Formula; Space group; Case; Theory; Remark; Resonant phonon-scattering frequency [THz]
GaInZnO4; R3m, #160; Y_In, ordered model, charge q = 0; r2SCAN + T-matrix; "not checked against measurements; the real, disordered material conducts heat much less well"; 2.5
C; Fd-3m, #227; Nb_C, charge state +1, Nb relaxed off-center; HSE06 (partly with r2SCAN force constants) + T-matrix; "not checked against measurements; from a small supercell, whose images affect the defect strongly"; 7.4
BN; F-43m; La on B's site, neutral; PBEsol (partly with r2SCAN force constants) + T-matrix; "not checked against measurements; from a small supercell, whose images affect the defect strongly"; 4.4
4H-SiC; P63mc, #186; Zn_Si, 4H host, defect with net charge -2 on the hexagonal silicon lattice site; r2SCAN + T-matrix; "not checked against measurements; the defect's scattering is probably a little low; a weak resonance can come from the cell's size"; 5.4
GaAs; -; Pb_Ga, charge state +1; PBEsol (partly with r2SCAN force constants) + T-matrix; "not checked against measurements; the defect's scattering is probably a little low; a weak resonance can come from the cell's size; from a small supercell, whose images affect the defect strongly"; 1.4
wurtzite AlN; P63mc; W on Al's site, charge +3; PBEsol (partly with r2SCAN force constants) + T-matrix; "not checked against measurements; the defect's scattering is probably a little low; a weak resonance can come from the cell's size"; 3.2
GaN; -; B_i, charge state +3; r2SCAN + T-matrix; "not checked against measurements; the defect's scattering is probably a little low; a weak resonance can come from the cell's size"; 2.3
cubic BAs; F-43m, #216; Ge_B, charge state +1; HSE06 (partly with r2SCAN force constants) + T-matrix; "not checked against measurements; from a small supercell, whose images affect the defect strongly"; 3.8
MgO; -; P_O, charge state -1; r2SCAN + T-matrix; "not checked against measurements; the defect's scattering is probably a little low; a weak resonance can come from the cell's size"; 5.9
cubic AlP; -; H_i, charge state +1; PBEsol (partly with r2SCAN force constants) + T-matrix; "not checked against measurements; the defect's scattering is probably a little low; a weak resonance can come from the cell's size; rough, as an atom is too loosely held to be harmonic; rough, as it relaxed to another structure than r2SCAN's; that move may be an artifact of one k-point"; 1.9
α-Al2O3; -; Nb_Al, charge state +2; PBEsol (partly with r2SCAN force constants) + T-matrix; "not checked against measurements; the defect's scattering is probably a little low; a weak resonance can come from the cell's size"; 4.2
diamond cubic Si; Fd-3m; vacancy on Si's site, charge +2; PBEsol (partly with r2SCAN force constants) + T-matrix; "not checked against measurements; the change in the bonds probably reaches beyond the atoms calculated; from a small supercell, whose images affect the defect strongly; a lower structure may have been missed; this charge state may not be the stable one; rough, as an atom is too loosely held to be harmonic; sensitive to a small gap between the defect's levels"; 1.9